First-principles data

In3BN3P [P3m1, trigonal], +1% (11-20) biaxial strain by optB88-vdW -> E_strain 2.356 meV atom⁻¹, average in-plane stress (tensile positive) 2.479 GPa
LaNiGe [P-6m2] by DFT-PBEsol (remark: without LO-TO splitting) -> ω_max(Γ) 242 cm-1
GaAsS4 [I-4], at 4.5 GPa by DFT-HSE06 -> calculated VBM–CBM gap 2.3 eV
In4SnPb3 [C222, orthorhombic] by AM05 -> atomic volume 28 Å3/atom
In2SiSTe2 [Fmm2, orthorhombic] by r²SCAN-L -> DOS near EF (about ±0.4 eV) 0.433 states/eV per atom
V3Zn6Al2Ga [C2/m, monoclinic] by PET-OMat-S (machine-learned potential) -> atomic volume 14 Å3/atom
CsNaCdSe2 [I-4m2, tetragonal] by PET-OMat-S (machine-learned potential) -> G_Hill 9.26 GPa, E_VRH 23.70 GPa, elastic stiffness constant C11 41.41 GPa, elastic stiffness constant C12 8.66 GPa, elastic stiffness constant C13 8.82 GPa, elastic stiffness constant C33 28.20 GPa
Cd3Mg2Se5 [R3m, rhombohedral], strained +3.6% in shear between [1-100] and [11-20] by DFT-PBEsol -> wavenumber of the lowest-lying optical phonon at the Brillouin zone centre (negative if imaginary) 24.86 cm-1